orthorhombic Ni₂B (Pnma, No. 62), neutral B self-interstitial, supercell of 24 atoms | r2SCAN | DOS near E_F (about ±0.4 eV) 0.454 states/eV per atom
CrIr5RhPd (P4/mmm) | r2SCAN | cell volume per atom 14.1 Å3/atom
orthorhombic TaV₃Pt₈Ni₄ (I222, No. 23) | N12 | DOS near E_F (about ±0.4 eV) 0.945 states/eV per atom | maximum atom-resolved spin moment 0.001 Bohr magnetons
monoclinic Y₂HfZrN₄ (P2/m, No. 10) | HSE06 (remark: doubtful) | DOS near E_F (about ±0.4 eV) 0.235 states/eV per atom
tetragonal Ca₂Cu₃InGa₄ (P4̄m2, No. 115), Pb atom occupying an In lattice site, 1-in-4 replacement | PBEsol | substitution energy 0.49 eV
IrBiO₄, film, in (001) orientation,, thickness: approx. 7 Å, indexing: ordered cell, substitution: As for outermost Bi | HSE06 | valence band maximum below the vacuum level 6.39 eV
La3In2Ga2 (C2/m), (010) surface, 6.2 Å film | HSE12 | calculated bandgap 0.00 eV
trigonal InBP₂ (112̄0) surface (P3m1, No. 156), d_slab = 3.6 Å | HSE06 | valence band maximum below the vacuum level 5.61 eV
monoclinic CdMg₅Te₆ (Cm, No. 8) | mBJ | calculated bandgap 2.91 eV
rhombohedral Al₅P₃AsSb (R3m, No. 160), O atom occupying a P lattice site (site 2 of 3), 1-in-12 replacement | r2SCAN | a 3.975 Å | unit-cell parameter c 48.54 Å | volumetric strain based on volume per atom -1.772 %
tetragonal SrLaGaO₄ (100) surface (I4mm, No. 107), d_slab = 9.6 Å | HSE12 | calculated bandgap 4.32 eV
AsSeCl, neutral Cl vacancy in a sheet, 36-atom cell, from the pure elements | PBEsol | E_form 1.97 eV